When Ga2Au3Ca (P63/mmc) is calculated with r2SCAN, the avg. Bader vol. (Ca) is 13.6 Å^3, the avg. Bader vol. (Au) is 23.4 Å^3 and the avg. Bader vol. (Ga) is 16.3 Å^3.